compound	symmetry	method	result
barium strontium tin oxide (Ba3SrSn4O12)	Pmm2, No. 25	DFT-PBEsol	atomic volume 13.8 Å^3/atom
tungsten molybdenum silicide (W2MoSi6)	C222, No. 21	HSEsol	computed bandgap energy 0.36 eV